{"formula": "Si(111), with one H on each top Si atom", "case": "band of the symmetric C-H stretch of CH3 bonded to Si (3 modes per cell) at the reacting site after the step Si-H* + SiMe3(NMe2) → Si-SiMe3* + HNMe2, 1.2 nm² cell", "xc": "r2SCAN+rVV10", "remark": "the product may have lower forms", "mean length of the stretching bonds [Å]": 1.094, "Cartesian force constant between the bond's two atoms (along the bond) [eV/Å²]": 30.0}
{"formula": "amorphous SiO2 with 4.1 Si-CH3 per nm²", "case": "band of the symmetric Si-C stretch of CH3 bonded to Si (mixed with the rock of CH3 bonded to Si; motion of the slab's own bonds; one mode per cell), computational cell 1.5 nm² in area", "xc": "rev-vdW-DF2", "remark": "one small patch, and a learned potential made the glass", "mean length of the stretching bonds [Å]": 1.855}